Calculated properties

purple plague (Al2Au) by optB88-vdW → calculated band gap 0.00 eV [expt.: band gap = 0 eV (a metal, no gap)]